{"compound": "La2O3(0001) (hexagonal, hydroxylated, 10.0 OH/nm²)", "system": "band of the O-H stretch of weakly hydrogen-bonded OH bonded to three La (the lower in wavenumber of 2 such; one mode per cell) at the reacting site before the step O-H* + O-HfCl3* → (O)2HfCl2* + HCl (earlier: HfCl4 binds at O-H and loses Cl as HCl), supercell cross-section 1.2 nm²", "method": "PBEsol", "remark": "such values missed their lab check in r2SCAN+rVV10; one of several forms of this termination", "harmonic frequency ω [cm-1]": 3484}
{"compound": "WCl5 on fluorinated anatase-phase TiO2(101) with terminal and bridging F densities of 5.2 and 5.2 nm⁻²", "system": "undissociated, 0.86 molecules/nm²", "method": "r2SCAN+rVV10", "remark": "the gap nearly closes, so it's sensitive to the cell and method", "total Bader charge summed over the adsorbate atoms, net of nuclear charge [e]": 0.52, "ΔE_vac on adsorption [eV]": -0.97, "absolute net spin population of the adsorbate from Hirshfeld analysis [Bohr magnetons]": 0.37}
{"compound": "alpha-Al2O3", "space_group": "R-3c", "system": "W on Al's site, net spin 1 μB at charge -2 and 0 μB at charge -3", "method": "HISS", "remark": "one charge is never the lowest (negative U); a lower state was found; such values missed their lab check", "E_opt (vertical), electron photoionization to the conduction band from charge -3 [eV]": 2.99, "vertical transition energy for radiative hole capture, initial charge state -3 [eV]": 6.46}
{"compound": "(110)-oriented GaP with a clean surface", "system": "etch step (*P)2(*PH)GaBr → the surface without it + GaBr(g) (GaBr leaving; once the site has reacted with 1 HBr), 1.25 nm^2 surface supercell", "method": "HSE06-D3(BJ)//r2SCAN+rVV10", "remark": "not checked against measurements; it's only for a move to another site", "ΔE_rxn before desorption of the products [eV]": 2.12}
{"compound": "ionization of [WOCl(OH)2(H2O)2] in water to its conjugate base [WOCl(OH)3(H2O)]⁻ and H⁺", "method": "r2SCAN-D4/SMD//B3LYP-D4 with 12 explicit outer waters", "remark": "the same calculation in ωB97M-V/SMD missed its lab check; the method's mean absolute error on like measurements is 2.6 log units", "acid dissociation exponent at 25 °C": 2.6}
{"compound": "amorphous indium-zinc oxide (2:1 In:Zn)", "system": "O atom (bonded to 1 In and 3 Zn; 2.92 Å from the defect) at an O vacancy holding two H (charge +2; as one H on metal and a hydroxyl; the missing O was bonded to 2 In and 2 Zn; nearest metals Zn at 2.2 Å, In at 2.2 Å, Zn at 2.3 Å, In at 2.6 Å and In at 2.9 Å)", "method": "LAK on r2SCAN geometries", "remark": "such values missed their lab check; a learned potential made the glass; includes a lasting rearrangement of the glass", "C_Q(¹⁷O) [MHz]": 3.69}
{"compound": "amorphous InGaZnO_x (In/Ga/Zn molar ratio 2/1/2)", "system": "O atom (neighbours Zn at 1.94 Å (which has 4 O), Zn at 1.95 Å (5 O), Zn at 1.96 Å (4 O), Zn at 2.02 Å (4 O)), quenched structure 5, no defects", "method": "LAK ΔSCF on r2SCAN geometries", "remark": "not checked against measurements; a learned potential made the glass", "O 1s core-level binding energy shift relative to the O average in the defect-free film [eV]": 0.20}
{"compound": "CdMg3Te4", "space_group": "P-43m", "system": "K atom occupying a Cd lattice site, atomically ordered alloy", "method": "DD-RSH-CAM", "K–Te nearest-neighbour bond length for charge -1 [Å]": 3.18, "off-centre displacement of the K atom at charge -1 [Å]": 0.04}
{"compound": "Cl-capped Si(111) with Cl bonded 1:1 to the top-layer Si atoms", "system": "Al atom (in C4H10AlO; bonded to O and C, and to Cl of the surface) of reacted AlMe2(OiPr) (split into C4H10AlClO (with Cl from the slab, with no bond to the surface) and CH3 (on Si)), surface coverage 0.87 nm⁻²", "method": "HSE06 ΔSCF on r2SCAN+rVV10 geometries", "remark": "not checked against measurements; other products may be lower", "Al 2p3/2 binding energy shift vs. gaseous dimethylaluminum isopropoxide (reference Al bonded to O and 2 C) [eV]": 0.27}
{"compound": "the aqueous equilibrium [V(H2O)6]³⁺ + C2H4NO2⁻ ⇌ [V(C2H5NO2)(OH)(H2O)4]²⁺ + H2O", "system": "ligand, in any protonation state: glycinate", "method": "ωB97M-V/C-PCM//B3LYP-D4 with no outer waters", "remark": "the same calculation in ωB97M-V/SMD missed its lab check", "log10 of the stability constant at 25 °C": 35.1}
{"compound": "Pt", "space_group": "Fm-3m", "system": "He interstitial migration", "method": "r2SCAN+rVV10 on rescaled r2SCAN geometries", "remark": "not checked against measurements; run without spin, though r2SCAN would give the crystal moments; in at least one functional the barrier is too small to resolve", "3D migration energy barrier E_m without zero-point correction [eV]": 0.02, "3D diffusion barrier with r2SCAN zero-point correction [eV]": -0.01}
{"compound": "Si (Fd-3m) with In on 0.781% of the Si sites (3.9×10²⁰ cm⁻³)", "system": "periodic array of neutral dopants, at the undoped r2SCAN lattice, no spin-orbit coupling", "method": "LAK on r2SCAN geometries", "remark": "not checked against measurements", "VBM energy of the doped crystal relative to the pristine VBM, after alignment at the host cores [eV]": 0.164, "VBM spectral weight [%]": 74, "In character of the VBM [%]": 9.2, "shift of the conduction band minimum on doping, referenced to the host atomic cores [eV]": 0.026, "conduction-band-edge spectral weight after doping [%]": 99, "indium character of the conduction band edge [%]": 0.6}